Formula	Symmetry	lab value	Functional	Result
CHf5N4	R-3m	-	DFT-r2SCAN	density 13.56 g/cm³; energy above competing phases 27 meV/atom; cohesive energy 7.67 eV/atom; states at Fermi level 0.27 per eV per atom
Pb2Pa2O7	Fd-3m	-	DFT-r2SCAN	density 8.78 g/cm³; energy above competing phases 76 meV/atom; cohesive energy 6.31 eV/atom
GeSi7	P-43m	-	r2SCAN+rVV10	density 2.75 g/cm³; energy above competing phases 4 meV/atom; cohesive energy 4.72 eV/atom
NNaS2Y2	P-3m1	-	DFT-r2SCAN	density 3.98 g/cm³; energy above competing phases 114 meV/atom; cohesive energy 5.31 eV/atom
CoMo17N36	R3m	-	DFT-r2SCAN	density 7.16 g/cm³; energy above competing phases 94 meV/atom; cohesive energy 5.38 eV/atom; states at Fermi level 0.10 per eV per atom
C7GeS8Y16	P-1	-	DFT-HSE06	density 4.89 g/cm³; energy above competing phases 35 meV/atom
wolframite nickel tungstate	-	-	DFT-r2SCAN	density 8.00 g/cm³; energy above competing phases -60 meV/atom
AuCu3-type MgPd3	-	-	DFT-r2SCAN	density 9.39 g/cm³; energy above competing phases 8 meV/atom; cohesive energy 3.97 eV/atom; states at Fermi level 0.91 per eV per atom
potassium perruthenate	I4_1/a	density 3.32 g/cm³	DFT-r2SCAN	density 3.37 g/cm³; energy above competing phases -17 meV/atom; cohesive energy 4.31 eV/atom
AlCuHg2Se4	I-42m	-	r2SCAN+rVV10	density 6.73 g/cm³; energy above competing phases 21 meV/atom; cohesive energy 3.00 eV/atom
Cu2HfPd	Pmmn	-	DFT-r2SCAN	density 11.72 g/cm³; energy above competing phases 50 meV/atom; cohesive energy 4.97 eV/atom; states at Fermi level 0.42 per eV per atom
Mg2S2SeZn	Cmc2_1	-	DFT-r2SCAN	density 3.13 g/cm³; energy above competing phases 36 meV/atom; cohesive energy 3.59 eV/atom
Cu5Ga7Sc	Imm2	-	DFT-r2SCAN	density 7.57 g/cm³; energy above competing phases 31 meV/atom; cohesive energy 3.57 eV/atom; states at Fermi level 0.24 per eV per atom
Pd14AgSb	P4/mmm	-	BEEF-vdW	density 11.01 g/cm³; energy above competing phases 0 meV/atom; states at Fermi level 1.35 per eV per atom
Ge11MoTa18	C2	-	DFT-r2SCAN	density 13.82 g/cm³; energy above competing phases 145 meV/atom; cohesive energy 6.65 eV/atom; states at Fermi level 0.42 per eV per atom
BeCa2N2	C2/m	-	DFT-r2SCAN	density 2.69 g/cm³; energy above competing phases 45 meV/atom; cohesive energy 4.62 eV/atom